Simulation summary

regular O atom (as a self-trapping site) near the interface of SiO2 on the polar faces of 4H-SiC, 1.0 Å deep in amorphous SiO2 measured from interface 1, SiO2 on the (0001) Si face of 4H-SiC, site bonded to 2 Si atoms by hybrid DFT (HSE06) (remark: one site in one model; shallow levels aren't counted) → equilibrium defect charge for any Fermi-level position in the band gap of 4H-SiC 0.00 e